Computed values

Calculations on InAlP2:O (space group P-4m2) with O substituting 3.12% of P, [O_P] = 6.8×10²⁰ cm⁻³ (ordered alloy supercell, periodic charge-neutral doping, pristine r2SCAN lattice constants, SOC not included) with LAK on r²SCAN geometries (remark: not checked against measurements) yield an energy of the electron valley a fraction 0.21 from Γ toward Z, referenced to the CBM, undoped host of 0.137 eV, a Δ(E_valley − E_CBM) on doping for the conduction valley at fraction 0.21 from Γ toward Z of -0.039 eV and an E_R − E_c in the undoped host of 0.323 eV.

Calculations on P-4m2 InAlP2 doped with 1.4×10²¹ cm⁻³ Be (12.5% of the In sites) (ordered alloy supercell, periodic charge-neutral doping, pristine r2SCAN lattice constants, SOC not included) with LAK on r²SCAN geometries (remark: not checked against measurements) yield an energy of the electron valley a fraction 0.21 from Γ toward Z, referenced to the CBM, undoped host of 0.137 eV, a Δ(E_valley − E_CBM) on doping for the conduction valley at fraction 0.21 from Γ toward Z of -0.029 eV, an E_R − E_c in the undoped host of 0.324 eV and a shift on doping of the R conduction valley relative to the conduction band minimum of -0.030 eV.

With LAK on r²SCAN geometries, we obtain for InAlP2:C (space group P-4m2) with C substituting 3.12% of P, [C_P] = 6.8×10²⁰ cm⁻³ (ordered alloy supercell, periodic charge-neutral doping, pristine r2SCAN lattice constants, SOC not included) (remark: not checked against measurements) an energy of the electron valley a fraction 0.21 from Γ toward Z, referenced to the CBM, undoped host of 0.137 eV, a Δ(E_valley − E_CBM) on doping for the conduction valley at fraction 0.21 from Γ toward Z of -0.021 eV, an E_R − E_c in the undoped host of 0.323 eV and a shift on doping of the R conduction valley relative to the conduction band minimum of -0.051 eV.

With LAK on r²SCAN geometries, we obtain for InAlP2 (P-4m2) with Te on 6.25% of the P sites (1.4×10²¹ cm⁻³) (ordered alloy, periodic array of neutral dopants, at the undoped r2SCAN lattice, no spin-orbit coupling) (remark: not checked against measurements) an energy of the electron valley a fraction 0.21 from Γ toward Z, referenced to the CBM, undoped host of 0.137 eV, a Δ(E_valley − E_CBM) on doping for the conduction valley at fraction 0.21 from Γ toward Z of 0.042 eV, an E_R − E_c in the undoped host of 0.324 eV and a shift on doping of the R conduction valley relative to the conduction band minimum of 0.045 eV.